Task: estimate the rev-vdW-DF2 result for Ta(CH₃O)₄(NH)(ads) on nitrogen-terminated ε-TaN(101̄1).
Answer: Ta-N bond length within the adsorbate 2.24 Å